Computed values

forsterite (Mg2SiO4) [Pnma], no spin by r²SCAN => computed band gap 5.66 eV; vs measured: Mg2SiO4 (forsterite, Pnma): band gap = 8.7 eV (300 K, normal-incidence specular reflectance)
hexagonal intermetallic SrPd₂Ag₃ [P6/mmm, #191], (101̄1) slab by r²SCAN => work function 3.94 eV
diamond-cubic germanium [Fd3̄m, #227], (100) slab by r²SCAN+rVV10 => surface energy 1.24 J/m²; vs measured: Ge (Fd-3m): surface energy = 1.06 J/m² ({111} implied)
rhombohedral La₂Rh₃Ge (lanthanum rhodium germanide) [R3̄m, #166] by r²SCAN => shear modulus 36 GPa, Young's modulus 98 GPa
orthorhombic cesium lead bromide (CsPbBr₃) [Pnma, #62] by HSE06+D3 => computed least direct gap 3.81 eV, computed band gap with spin-orbit coupling 3.18 eV, density 5.32 g/cm³, energy above competing phases -8 meV/atom; vs measured: density = 4.86 g/cm³ (orthorhombic)
monoclinic Ti₁₀O₁₃ (titanium oxide) [C2/m, #12] by r²SCAN => magnetic moment 0.00 μB per atom
Ag2ZnSnS4 [I-42m], face: (1 0 2) by a search for surface states (r²SCAN) => computed part of the gap that surface states fill 0.10 eV, computed reach of filled surface states into the gap 0.10 eV, computed reach of empty surface states into the gap 0.00 eV
orthorhombic ordered Mg₀.₈Zn₀.₂Se [Cmc2₁, #36], (510) slab by r²SCAN+rVV10 => surface energy 0.57 J/m²
trigonal intermetallic Ti₃NbAl₂ [P3̄m1, #164], (112̄0) slab by r²SCAN => work function 4.38 eV
orthorhombic TbFe₂GeN [Cmcm, #63], (112) slab by r²SCAN => work function 3.88 eV
chalcopyrite CaGeN₂ by r²SCAN+rVV10 => formation energy -0.87 eV per atom
Zr2RuGa3 [P63/mmc] by r²SCAN => magnetic moment 0.12 μB per atom
tetragonal CaCu₁₆Cd₇Sn₈S₃₂ [I4̄2m, #121] by r²SCANh => computed band gap 1.03 eV
Sr3Al2As4 [C2/c], (101) surface by r²SCAN+rVV10 => surface energy 0.66 J/m²
tetragonal Cd₂OS [I4̄2d, #122] by r²SCAN => density 5.59 g/cm³, energy above competing phases 72 meV/atom, cohesive energy 2.95 eV/atom
rhombohedral Ho₆NpO₁₂ (holmium neptunium oxide) [R3̄, #148] by r²SCAN => density 9.04 g/cm³, energy above competing phases -64 meV/atom